DFT results

When the intermetallic MoRu4Co(11-20) surface (P-6m2) (6.7 Å film) is calculated with r2SCAN+rVV10 (remark: doubtful: it includes the strain energy of another functional's geometry), the surface energy is 3.34 J/m2.
When the (001) face of barium strontium germanide BaSrGe3 (Cmcm) (8.4 Å film) is calculated with HSE06 (remark: doubtful: it includes the strain energy of another functional's geometry), the surface energy is 0.49 J/m2.
We ran r2SCAN on the (0001) surface of Fe7Co2 (P-3m1) (14.6 Å film) and found that its surface energy is 3.08 J/m2.
When the (100) face of yttrium niobium silicide YNbSi (I4/mmm) (5.9 Å film) is calculated with PBEsol, the surface energy is 1.96 J/m2.
We ran EAM (force field) on the (001) surface of Co2Cu2Al (I4/mmm) (14.2 Å film) and found that its surface energy is 1.57 J/m2.
We ran PBEsol on the (11-20) surface of PdNi2InSb (P3m1) (4.2 Å film) and found that its surface energy is 1.20 J/m2.
We ran PET-OMat-S (machine-learned potential) on the (11-20) surface of BaIr (R-3m) (4.4 Å film) and found that its surface energy is 0.63 J/m2.
When the (110) surface of Y3Au2Zn (P4/mmm) (5.0 Å film) is calculated with PBEsol, the surface energy is 1.15 J/m2.